Calculated properties

Ru9Pt (space group P-6m2), at 5 GPa
functional: PBEsol
computed energy band gap: 0.00 eV